First-principles data

formula; case; method; remark; result
unsupported w-GaN(0001) film (P6_3mc, 3 cation layers); 2×2 cell, with 1 × (N³⁻ added on the positive face and N³⁻ taken off on the negative face) per 35 Å² cell; r2SCAN+rVV10; not checked against measurements; "average metal–nitrogen bond distance for N bonded to 3 cations at the positively poled surface 2.00 Å; average q_Bader of N bound to 3 cations (P+ face) -1.35 e; average metal–nitrogen bond distance for N bonded to 4 cations at the positively poled surface 1.97 Å; average q_Bader of N bound to 4 cations (P+ face) -1.57 e"
a free-standing (011) film of 8 cation layers cut from monoclinic (P21/c) ZrO2; with 1 × (3 O replaced by 2 N) on each face per 38 Å² cell; r2SCAN+rVV10; not checked against measurements; "avg. bond length of surface N (CN = 3) 2.15 Å; average q_Bader of surface N bound to 3 cations -1.70 e; avg. bond length of surface O (CN = 3) 2.14 Å; average q_Bader of surface O bound to 3 cations -1.34 e"
unsupported w-AlN(0001) film (P6_3mc, 6 cation layers); 2×2 cell, with 3 × (OH⁻ added on the positive face and H⁺ added on the negative face) per 33 Å² cell; r2SCAN+rVV10; not checked against measurements; "average metal–nitrogen bond distance for N bonded to 3 cations at the negatively poled surface 1.81 Å; mean atoms-in-molecules (AIM) charge per N atom bonded to 3 cations at the negative (P−) polar face -2.36 e; mean metal–NH distance for NH bonded to 3 metal atoms at the negative polar face 1.90 Å; average Bader charge qB of NH bridging 3 cations on the negatively polarised face -1.63 e"
polar o-phase (Pca21) Hf0.5Zr0.5O2 (101) film with 8 layers of metal ions and vacuum on both sides; polar axis c, Hf and Zr in alternate planes, with 3 × (O replaced by NH) on each face per 37 Å² cell; r2SCAN+rVV10; "not checked against measurements; it may have no barrier to the lower form; only metastable"; "average metal–nitrogen bond distance for N bonded to 3 cations at the negatively poled surface 2.05 Å; mean atoms-in-molecules (AIM) charge per N atom bonded to 3 cations at the negative (P−) polar face -1.58 e; mean metal–NH distance for NH bonded to 3 metal atoms at the negative polar face 2.27 Å; average Bader charge qB of NH bridging 3 cations on the negatively polarised face -1.27 e; average bond length of NH2 coordinated to 1 cation on the negatively polarized surface 2.06 Å; average Bader charge qB of NH2 attached to 1 cation on the negatively polarised face -0.62 e"